{"formula": "clean monoclinic ZrO2(-111) surface", "case": "reaction Zr* + 4 CH3OH(g) → Zr vacancy holding 4 H + Zr(OCH3)4(g) at a top Zr atom (originally bonded to 6 O), 1.33 nm² surface cell", "xc": "RPBE//r²SCAN+rVV10", "remark": "r2SCAN+rVV10 missed its lab check on which materials etch", "ΔE_rxn per atom removed (overall reaction) [eV]": -0.65}
{"formula": "aqueous conversion of [Ce(C2H3O3)(H2O)7]²⁺ (dodecahedral, doublet, ligand bound by 1 carboxyl O, protonated at alcohol O) to [Ce(C2H3O3)(H2O)8]²⁺ (capped square antiprismatic, doublet, ligand bound by 1 carboxyl O, protonated at alcohol O)", "case": "balanced by liquid water; ligand, in any protonation state: glycolate", "xc": "PBE0-D3(BJ)/SMD//B3LYP-D4 with no outer waters", "remark": "not checked against measurements", "Gibbs energy change under standard-state conditions at 25 °C [kJ mol⁻¹]": 18.8}
{"formula": "lone Zr adatom on stepped Ir(111) at the B step (triangular microfacet)", "xc": "r²SCAN+rVV10", "distance to the closest Ir atom at the foot of the step [angstrom]": 2.59, "Bader net atomic charge at the bottom of the step [e]": 1.63, "absolute Hirshfeld spin magnetic moment at the base of the step [Bohr magnetons]": 0.00}
{"formula": "ZnF2 (110) with one ZnF2 unit added", "case": "ligand transfer F* + SiCl4 → Cl* + SiFCl3, which hands Cl to the added Zn atom (originally bonded to 5 F), 1.65 nm² surface cell", "xc": "ωB97M-V//r²SCAN+rVV10", "remark": "not checked against measurements; the product has a lower form", "ΔE_rxn (separated reactants → separated products) [eV]": -0.60, "energy change on desorption of the gaseous product [eV]": 0.80}